At the PBEsol level, Hf4TiZn5 [P4/mmm] shows a C44 of 88.50 GPa, a polycrystalline Poisson's ratio ν (Hill average) of 0.316, a vL (polycrystal) of 4.293 km/s, a transverse acoustic velocity vT in polycrystalline form of 2.228 km/s and an elastic-constant Debye temperature TD of 289.9 K.
According to HSE06, As_Te (site 3 of 3) in HfSnS₂Te₂ [#8] (1 in 12) (remark: doubtful: it includes the strain energy of another functional's geometry) has a ΔE_sub of 1.17 eV.
At the r2SCAN level, Pd2Ge2SeS [P21] (remark: doubtful: the gap is so narrow that the bands may be crossed or inverted) shows a theoretical Eg of 0.03 eV.
At the MACE-MPA-0+D3(BJ) (machine-learned potential) level, SrNbNO₂ [#108] shows a C44 of 82.17 GPa, a polycrystalline Poisson's ratio ν (Hill average) of 0.268, a vL (polycrystal) of 6.833 km/s, a transverse acoustic velocity vT in polycrystalline form of 3.846 km/s and an elastic-constant Debye temperature TD of 536.3 K.
According to HSE06, a (11-20)-cut slab of V₂IrC (about 7 Å thick (on the ordered crystal's own axes), with Cu for the outermost Ir) has a vacuum work function of 3.76 eV.
According to HSE06, Co₂Pd₂Ni₅ [#12] has a net magnetization of 0.99 μB/atom.
At the HSE06 level, HgSb2Se2Cl2 [C2/m] shows an average volume per atom of 31.4 Å3/atom.
According to r2SCAN, HfTiTaPd [P4mm] has a unit cell dimension a of 3.227 angstrom, a length of lattice vector c of 6.778 angstrom, a density ρ of 12.09 g/cm^3, a mean NN distance of 2.809 angstrom and a minimum interatomic distance of 2.786 angstrom.
At the r2SCAN+D3(BJ)-ATM level, a neutral Cs vacancy in Cs2Pt3Te4 [Fmmm] (36-atom cell, from the pure elements) (remark: doubtful: it includes the strain energy of another functional's geometry) shows a formation energy of 2.78 eV.
At the HSE06 level, YSc₄ [#139] shows a theoretical Eg of 0.00 eV.
According to HISS, Sn₂OFBr(110) [#67] (7.7 Å film) (remark: doubtful: it includes the strain energy of another functional's geometry) has a surface formation energy of 0.12 J m-2.
According to PBEsol, a (001)-cut slab of vanadium tetraphosphide (VP₄) (about 8 Å thick) has a vacuum work function of 5.09 eV.
At the LDA level, the (010) surface of NaSnF2Br [P21/m] (8.1 Å film) (remark: doubtful: it includes the strain energy of another functional's geometry) shows a surface formation energy of 0.29 J m-2.
According to HSE06, the (100) surface of BeHgS2 [Pna21] (9.6 Å film) has a mean NN distance of 2.158 angstrom, a film thickness measured between the outermost atomic centers of 8.078 angstrom and a minimum interatomic distance of 1.986 angstrom.
According to r2SCAN+D3(BJ), Sn_As (6-fold site) in La₂PtAs₂ [#194] (1 in 12) has a DOS within ~0.4 eV of EF of 0.287 states/eV per atom.
At the r2SCAN level, ordered MgPbSe₁.₅Te₀.₅(010) [#1] (10.4 Å film) (remark: doubtful: the cell's symmetry or starting geometry may have kept it from a lower structure) shows a valence band maximum below the vacuum level of 4.99 eV.